DFT results

Compound, Space group, Case, Method, Result
HfSb2, "I4/mcm, tetragonal", "Zr_Hf defect, substituted fraction x = 1/8", GGA-PBEsol, substitutional energy -0.4 eV
NiIrSrSb2, -, "(100)-oriented film, slab thickness of about 11 Å, indexed in the ordered cell, Ir atoms nearest the surface replaced with Ru", GGA-PBEsol, work function Φ 3.9 eV